Calculated properties

NbO2 (100) [I41/a] on an InN (10-10) [P63mc] substrate / r²SCAN+rVV10 / work of separation W_sep 1.30 J m-2 / shortest distance across the interface 1.93 Å / interface dipole potential step ΔV -0.75 eV